Computed values

formula & case & theory & result \\
\hline
the product complex of the gas-phase ligand exchange MoOCl4 + Zn(C2H5)2 → MoO(C2H5)Cl3 + Zn(C2H5)Cl & singlet & ωB97X-V & r(Mo–Cl) of the scissile bond 2.71 angstrom; Mayer bond index of the Mo-Cl bond that the reaction cleaves 0.51; r(Zn–C) of the scissile bond 4.21 angstrom; Mayer bond index of the Zn-C bond that the reaction cleaves 0.00; d(Mo–C) for the bond formed by the reaction 2.08 angstrom; Mo–C Mayer BO (bond made in the reaction) 1.10 \\
gaseous MoCl2(OMe)⁺ & triplet, cation of: dichloro(methoxo)molybdenum & ωB97X-D3(BJ) & central atom–ligand distance d(Mo–Cl) 2.185 angstrom; Mo–O distance 1.741 angstrom; chlorine–molybdenum–chlorine angle 113 °; θ(Cl–Mo–O) 123 ° \\
product complex for the gas-phase ligand-exchange reaction MoO2Cl2 + Al(CH3)3 → MoO2(CH3)Cl + Al(CH3)2Cl & calculated as a singlet & ωB97X-D3(BJ) & r(Mo–Cl) of the scissile bond 2.72 angstrom; Mayer bond index of the Mo-Cl bond that the reaction cleaves 0.48; r(Al–C) of the scissile bond 4.01 angstrom; Mayer bond index of the Al-C bond that the reaction cleaves 0.00; d(Mo–C) for the bond formed by the reaction 2.09 angstrom; Mo–C Mayer BO (bond made in the reaction) 1.13 \\
MoCl4···SiCl2 reactant complex on the gas-phase insertion pathway to Mo(SiCl3)Cl3 & triplet multiplicity & ωB97X-D3(BJ) & r(Mo–Cl) of the scissile bond 2.33 angstrom; Mayer bond index of the Mo-Cl bond that the reaction cleaves 0.76; d(Mo–Si) for the bond formed by the reaction 3.51 angstrom; Mo–Si Mayer BO (bond made in the reaction) 0.03; d(Si–Cl) for the bond formed by the reaction 2.45 angstrom; Si–Cl Mayer BO (bond made in the reaction) 0.51 \\
gas-phase formation of MoH(O)Cl2 and Al(CH3)2Cl from MoOCl3 and AlH(CH3)2 via ligand exchange & - & ωB97X-D3(BJ) & Mo–Cl bond distance (reacting bond, first reactant) 2.24 angstrom; BO_Mayer(Mo–Cl) of the reacting bond in reactant 1 1.09; Hirshfeld partial charge on the Mo atom of the first reactant 0.76 e; r(Al-H) for the reacting bond of reactant 2 1.59 angstrom; Al-H Mayer BO (reacting bond, reactant 2) 0.94; Hirshfeld partial charge on the Al atom of the second reactant 0.55 e \\
TS for the abstraction MoO2Cl2 + CH3 → MoO2Cl + CH3Cl in the gas phase & reaction path with spin multiplicity 2 & ωB97X-D3(BJ) & d(Mo–Cl) of the breaking bond 2.25 angstrom; Mayer bond order of the breaking Mo–Cl bond 0.91; forming C–Cl bond length 2.26 angstrom; MBO of the forming C–Cl bond 0.38 \\
the gas-phase protolysis MoOCl4 + HI → MoOCl3I + HCl & - & ωB97X-D3(BJ) & Mo–Cl bond distance (reacting bond, first reactant) 2.27 angstrom; BO_Mayer(Mo–Cl) of the reacting bond in reactant 1 1.09; Hirshfeld partial charge on the Mo atom of the first reactant 0.82 e; r(H-I) for the reacting bond of reactant 2 1.61 angstrom; H-I Mayer BO (reacting bond, reactant 2) 0.99 \\
post-abstraction complex for MoOCl3 + SiH3 → MoOCl2 + SiH3Cl (gas phase) & triplet multiplicity & ωB97X-D3(BJ) & r(Mo–Cl) of the scissile bond 2.61 angstrom; Mayer bond index of the Mo-Cl bond that the reaction cleaves 0.37; d(Si–Cl) for the bond formed by the reaction 2.12 angstrom; Si–Cl Mayer BO (bond made in the reaction) 0.91 \\
protolytic ligand substitution of MoCl4(g) with (CH3)3CNH2(g) that produces Mo((CH3)3CNH)Cl3(g) and releases HCl(g) & - & ωB97X-D3(BJ) & Mo–Cl bond distance (reacting bond, first reactant) 2.22 angstrom; BO_Mayer(Mo–Cl) of the reacting bond in reactant 1 1.12; Hirshfeld partial charge on the Mo atom of the first reactant 0.61 e; r(H-N) for the reacting bond of reactant 2 1.02 angstrom; H-N Mayer BO (reacting bond, reactant 2) 0.99 \\
activated complex in the gas-phase reaction between MoCl5 and cyclic OSiH2OSiH2 yielding Mo(OSiH2OSiH2Cl)Cl4 & doublet path; second reactant: a molecular model of a siloxane ring of two Si; surface modeled: silica & ωB97X-D3(BJ) & d(Mo–Cl) of the breaking bond 2.51 angstrom; Mayer bond order of the breaking Mo–Cl bond 0.61; d(Si–O) of the breaking bond 1.93 angstrom; Mayer bond order of the breaking Si–O bond 0.52; forming Mo–O bond length 1.97 angstrom; MBO of the forming Mo–O bond 0.54 \\
gaseous MoCl4 & name: molybdenum tetrachloride & ωB97X-D3(BJ) & central atom–ligand distance d(Mo–Cl) 2.222 angstrom; smallest angle between two Mo–Cl bonds at the same Mo atom 109 °; largest angle subtended at Mo by two Cl atoms 110 ° \\
gas-phase ligand exchange Mo(CH2CHCH2)Cp(CO)2 + AlCl3 → Mo(CH2CHCH2)Cl(CO)2 + AlCpCl2 & - & ωB97X-D3(BJ) & r_Mo–Cl (new bond in product 1) 2.30 angstrom; Mayer bond order of the new Mo-Cl bond in the first product 0.95; q_Hirshfeld(Mo) in product 1 0.48 e; Al–C internuclear separation for the new bond in the second-listed product 2.19 angstrom; Mayer bond order (MBO) of the newly formed Al–C bond in the second product 2.18; Hirshfeld atomic charge of Al in the second reaction product 0.46 e \\